According to r2SCAN+rVV10, a surface Ga atom (bonded to 4 O; 0.7 Å below the adsorbate-free surface's top heavy atom) beside reacted H2S (split into SH (on Ga) and H (on O)) on clean β-Ga2O3(010) surface (coverage 0.73 per nm²) (remark: the surface is metastable, as it has a lower form; other products may be lower) has a shortest bond length Ga-O of 1.80 Å and a longest bond length Ga-O of 2.12 Å.